First-principles data

Formula & Space group & System & Functional & Remark & Result & expt. \\
\hline
BRh6Ti2 & Fm-3m & neutral B-on-Rh antisite, 36-atom cell, from the pure elements & MACE-MPA-0 (machine-learned potential) & - & formation energy E_f 1.08 eV & - \\
pyrite-type O2Pb & - & Ni-for-Pb substitution, 1 in 8 & HSE03 & - & calculated largest gap near E_F 0.439 eV; calculated HOMO-LUMO energy gap ΔE_HL 0.439 eV & undoped O2Pb (β, P42/mnm): optical gap = 1.7 eV \\
ordered ZnS0.25Se0.25Te0.5 & R3m & Hg-for-Zn substitution (next to 3 S and 1 Te), 1 in 16 & PET-OMat-S (machine-learned potential) & - & energy of substitution 0.83 eV & - \\
(110)-oriented InLaMgSr surface & F-43m & 14.0 Å film & HSE06 hybrid DFT & - & calculated energy gap 0.00 eV & - \\
(010)-oriented CuGa2Sc2 surface & C2/m & 8.2 Å film & DFT (PBEsol) & - & specific surface energy 1.70 J/m² & - \\
PdSO4 & C2/c & H substituting for O (site 2 of 2), 1 in 32 & HSE06 hybrid DFT & doubtful & calculated largest gap near E_F 2.194 eV & - \\
InGa5TeSe5 & Cm & - & PET-OMat-S+D3(BJ) (machine-learned potential) & - & bulk elastic modulus 27 GPa & - \\
(010)-oriented HfSc5Zn6 surface & Cmmm & 7.0 Å film & WC & doubtful: it includes the strain energy of another functional's geometry & specific surface energy 1.69 J/m² & - \\
Hf2Si & I4/mcm & In-for-Si substitution, 1 in 8 & r2SCAN meta-GGA & - & near-Fermi-level density of states (DOS, window half-width ≈ 0.4 eV) 0.468 states/eV per atom & - \\
(100)-oriented ordered Hg0.5Zn0.5Se0.5Te0.5 surface & Pmn21 & 6.4 Å film & r²SCAN+SOC & - & ionization energy 5.41 eV & - \\
AuMg4Pd5 & P4/mmm & - & r2SCAN meta-GGA & - & formation energy -0.63 eV/atom & - \\
(100)-oriented AuLaN surface & P4/nmm & 3.6 Å film & r2SCAN meta-GGA & - & specific surface energy 1.08 J/m² & - \\
(110)-oriented CoGaMo surface & F-43m & 7.9 Å film & r2SCAN meta-GGA & - & specific surface energy 2.70 J/m² & - \\
wurtz-kesterite CoLi2S4Sn & - & Ni-for-Li substitution (site 2 of 2), 1 in 8 & N12 & doubtful: it includes the strain energy of another functional's geometry & energy of substitution 2.13 eV & - \\
RbScTe2 & R-3m & - & HSE06 hybrid DFT & - & cell volume per atom 34.2 Å³ per atom & - \\
ordered W0.25Mo0.75P1.5Sb0.25As0.25 & Cm & - & HSE06 hybrid DFT & - & near-Fermi-level density of states (DOS, window half-width ≈ 0.4 eV) 0.132 states/eV per atom; enthalpy of mixing ΔH_mix from the Cm end members WMo3P6As2 and WMo3P6Sb2 2.862 meV per atom & - \\